With DD-RSH-CAM, we obtain for interstitial Mg in Bi3SbTe6 (R-3m) (an ordered alloy) a distance between Mg and its nearest neighbor Te in the +2 charge state of 2.91 angstrom.